Computed values

a-InGaZnO4 (cooling rate 3 K/ps), O atom (of a hydroxyl; neighbours Ga at 1.93 Å (which has 4 O), In at 2.25 Å (5 O), Zn at 2.27 Å (4 O); H at 1.018 Å; 1.02 Å from the defect) at interstitial H (charge -1; as a hydroxyl; nearest metals Zn at 2.4 Å, Ga at 2.5 Å, In at 2.6 Å, In at 2.7 Å and Zn at 3.0 Å) / r2SCAN (remark: such values missed their lab check; a learned potential made the glass; it may ionize in a larger cell; metals trap two of the electrons, and in HSE06 such forms are almost never as stable as charge +1; includes a lasting rearrangement of the glass) / quadrupole coupling C_Q of ¹⁷O -4.36 MHz / field-gradient asymmetry η 0.43